crystal; space group; method; remark; cell volume per atom [Å^3/atom]
CrNiF4; Cmmm; PBEsol; not the ground state; 11.5